Compound, Space group, System, Functional, DOS within ~0.2 eV of E_F [states/eV per atom]
IrCoSi4 (iridium cobalt silicide), "P4/mmm, no. 123", "(101) surface plane, 12.8 Å film", r2SCAN, 0.290